Simulation summary

## bare monoclinic HfO2(-111), surface Hf atom (bonded to 6 O, and to Cl of the adsorbate; 1.4 Å below the adsorbate-free surface's top heavy atom; one of 4 alike) beside intact adsorbed ZrCl4, coverage 0.76 per nm²
r²SCAN ΔSCF on r²SCAN+rVV10 geometries results
remark: its lab check passed, but had no case like this; partly dissociated, with a bond stretched by over 18%; its calibration, in a metal, may not carry over; less sure for a transition metal in a compound
core-level Hf 4f7/2 binding energy (from the vacuum level of the adsorbate-free surface, calibrated to one measured line): 21.60 eV